Simulation summary

## tetragonal RhAuPb$_{4}$ (I422, no. 97), (100) face, film thickness 10.4 Å
DFT (PBEsol) results
mean distance to the closest neighbouring atom: 2.815 Å
film thickness (nucleus to nucleus): 9.211 Å
shortest interatomic distance d$_{min}$: 2.715 Å

## trigonal Zn$_{3}$SSe$_{2}$ (P3m1, no. 156)
GLLB-SC results
computed band gap E$_{g}$: 2.30 eV

## monoclinic ordered Ge$_{0.3}$Si$_{0.7}$ (Cm, no. 8), Ga substituting for Ge (site 1 of 3), 1 out of 9
PET-OMat-S (machine-learned potential) results
energy of substitution: 0.35 eV

## β-Si3N4 (P63/m), C substituting for N (site 1 of 2), 1 in 24
DFT (PBE) results
net spin magnetization integrated over the cell: 1 μ_B
largest atomic spin magnetic moment: 0.373 μ_B

## NbSiC2 (R3m), (11-20) surface, 4.8 Å film
DFT (PBE) results
remark: doubtful: it includes the strain energy of another functional's geometry
specific surface energy: 1.76 J/m²

## orthorhombic ordered Sn$_{0.5}$Ge$_{0.5}$Se (Pmc2$_{1}$, no. 26), two-dimensional crystal, 1 ML
DFT-LDA results
remark: doubtful
electron affinity: 3.82 eV

## cubic PtPdSi (F-43m, no. 216), neutral Si vacancy, pure-element reservoirs, 24-atom supercell
r2SCAN meta-GGA results
defect formation energy: 1.97 eV

## hexagonal Nb$_{2}$CP (P6$_{3}$/mmc, no. 194), (11-20) face, film thickness 4.9 Å
DFT (PBEsol) results
electron work function: 4.22 eV

## tetragonal InGa$_{2}$P$_{3}$ (I-4m2, no. 119), neutral interstitial H atom, pure-element reservoirs, 30-atom supercell
DFT-LDA results
remark: doubtful: it includes the strain energy of another functional's geometry
defect formation energy: 1.44 eV

## orthorhombic Y$_{2}$O$_{3}$ (Pbcn, no. 60), (010) face, film thickness 5.8 Å
DFT-LDA results
E$_{vac}$ − E$_{VBM}$: 5.51 eV

## tetragonal MnCo$_{2}$Pd (P4mm, no. 99), (110) face, film thickness 3.9 Å
DFT (PBE) results
electron work function: 4.54 eV

## cubic Ti$_{12}$Al$_{3}$InN$_{4}$ (Im-3m, no. 229)
MACE-MPA-0 (machine-learned potential) results
cell volume per atom: 14.3 Å3/atom